{"formula": "ScAl2Ga2N5", "sg": "R3m", "xc": "PBEsol", "lowest zone-center optical phonon frequency (negative if imaginary) [cm^-1]": 75.62, "⟨ε_∞⟩": 5.751, "isotropically averaged refractive index n(λ → ∞)": 2.398, "optical anisotropy Δn (n_e − n_o)": -0.066}
{"formula": "tetragonal Pt2MgSi", "sg": "I4/mmm", "xc": "PBEsol", "lowest zone-center optical phonon frequency (negative if imaginary) [cm^-1]": -40.20}